Simulation summary

## a single W adatom at a B step (with a triangular microfacet) of Cu(111)
RPBE results
remark: the adatom is metastable, as it's lower once it enters or rearranges the surface; functionals disagree on its spin
energy at the step's foot relative to the terrace: -0.970 eV